Simulation summary

[r2SCAN meta-GGA] tetragonal Cu₃Ga₄GeSr₂ (P-4m2, #115): magnitude of the Ge quadrupole coupling constant = 34.2 MHz, highest nuclear quadrupole resonance frequency of germanium = 5.70 MHz
[r2SCAN meta-GGA] Ti2Ni2Ag (P4/mbm): magnitude of the Ni quadrupole coupling constant = 16.3 MHz, highest nuclear quadrupole resonance frequency of nickel = 8.19 MHz, EFG Vzz (Ag) = 13.2 ×10²¹ V/m², Ag quadrupolar asymmetry parameter ηQ = 0.00
[r2SCAN meta-GGA] monoclinic InLa₄Zn (C2/m, #12): magnitude of the In quadrupole coupling constant = 87.4 MHz, highest nuclear quadrupole resonance frequency of indium = 14.5 MHz
[r2SCAN meta-GGA] ScGeSe (P4/nmm): magnitude of the Ge quadrupole coupling constant = 55.2 MHz, highest nuclear quadrupole resonance frequency of germanium = 9.20 MHz, EFG Vzz (Se) = -3.35 ×10²¹ V/m², Se quadrupolar asymmetry parameter ηQ = 0.00
[r2SCAN meta-GGA] monoclinic Ca₂O₆RhSr (P2₁/c, #14): magnitude of the Ca quadrupole coupling constant = 3.23 MHz, highest nuclear quadrupole resonance frequency of calcium = 0.630 MHz, EFG Vzz (Rh) = -3.11 ×10²¹ V/m², Rh quadrupolar asymmetry parameter ηQ = 0.64
[r2SCAN meta-GGA] monoclinic O₂₁P₆Ta₂Zn (P2₁/c, #14): magnitude of the Ta quadrupole coupling constant = 398 MHz, highest nuclear quadrupole resonance frequency of tantalum = 79.8 MHz
[r2SCAN meta-GGA] tetragonal As₄Ni₄Ta₅ (I4/m, #87): magnitude of the As quadrupole coupling constant = 25.6 MHz, highest nuclear quadrupole resonance frequency of arsenic = 13.6 MHz
[r2SCAN meta-GGA] PbSn(AsO4)2 (C2/m): magnitude of the As quadrupole coupling constant = 59.3 MHz, highest nuclear quadrupole resonance frequency of arsenic = 29.7 MHz
[r²SCAN+rVV10] tetragonal CoLa₂MgTe (P4/mmm, #123): magnitude of the Mg quadrupole coupling constant = 28.5 MHz, highest nuclear quadrupole resonance frequency of magnesium = 8.54 MHz, EFG Vzz (Co) = -15.4 ×10²¹ V/m², Co quadrupolar asymmetry parameter ηQ = 0.00, magnitude of the Co quadrupole coupling constant = 156 MHz, highest nuclear quadrupole resonance frequency of cobalt = 33.5 MHz
[r²SCAN+rVV10] triclinic GeRbTe₃ (P-1, #2): magnitude of the Ge quadrupole coupling constant = 25.9 MHz, highest nuclear quadrupole resonance frequency of germanium = 4.16 MHz
[r2SCAN meta-GGA] CaZn11Ge (C2/m): magnitude of the Ge quadrupole coupling constant = 17.5 MHz, highest nuclear quadrupole resonance frequency of germanium = 2.86 MHz
[r2SCAN meta-GGA] orthorhombic CsCuO₂ (Cmcm, #63): magnitude of the Cu quadrupole coupling constant = 53.8 MHz, highest nuclear quadrupole resonance frequency of copper = 27.1 MHz, EFG Vzz (O) = -10.9 ×10²¹ V/m², O quadrupolar asymmetry parameter ηQ = 0.11, magnitude of the O quadrupole coupling constant = 6.78 MHz, highest nuclear quadrupole resonance frequency of oxygen = 2.03 MHz